| Compound | Space group | Case | Method | Remark | net spin moment [Bohr magnetons per atom] |
|---|---|---|---|---|---|
| Mn2NbS4 | C2/m | - | TM | - | 0.67 |
| MnCo4Al5 | No. 123 | - | PBEsol+SOC | - | 0.18 |
| NpSeO5 | - | two-dimensional crystal | SOGGA | - | 0.14 |
| ludlockite PbFe4As10O22 | - | +1% biaxial strain parallel to (001) | r2SCAN+rVV10 | not the ground state | 0.54 |
| NbMn8Co3 | No. 156 | - | GGA-PBEsol | - | 0.31 |
| Pt3PdCo4 | No. 99 | - | LDA | - | 1.04 |
| NaRuO3 | No. 11 | - | HSE | - | 0.20 |
| Mn5Ga2Ge | No. 119 | -1% biaxial strain parallel to (001) | r²SCAN | not the ground state | 0.00 |
| PbV5Ge6 | No. 21 | at the lattice parameters of PbSi5Ge6 | r²SCAN | - | 0.96 |
| Mn2GeBr6 | No. 162 | P-31m-ordered, unlike-pair fraction 33% | PBEsol+SOC | - | 1.11 |
| CaCoNiGe2 | No. 131 | - | HSE12 | - | 0.34 |
| Li3PrBi2 | P-3m1 | - | TASK | - | 0.34 |
| Mn2ZnAu3 | Cmmm | - | GGA-PBEsol | - | 0.00 |
| Ta4VCo5 | No. 123 | - | BEEF-vdW | doubtful | 0.00 |
| Fe7Mn | Pmmm | - | LDA | - | 2.08 |
| W2V2STe7 | No. 156 | - | r²SCAN | - | 0.16 |
| Tl2MnSnTe4 | No. 121 | - | HSE | - | 0.00 |
| stannite-type CuMn2InSe4 | No. 121 | -1% uniaxial deformation along [110] | HSE | - | 0.00 |
| MnAl2TiO6 | No. 146 | +1% biaxial strain parallel to (0001) | HLE17 | not the ground state | 0.50 |
| Mg2MnIBr5 | No. 8 | spin-polarized, FM | rVV10 | - | 0.56 |
| PtCoAl | C2/m | - | LDA | - | 0.32 |
| Fe3Co2Ni7 | No. 5 | +1% biaxial strain parallel to (001) | mBEEF | - | 1.45 |
| Pb3FeNb2O9 | No. 164 | at the lattice parameters of Ba3FeNb2O9 | r2SCAN+rVV10 | - | 0.27 |
| Fe2Ni9Si | No. 123 | - | GGA-PBEsol | - | 0.83 |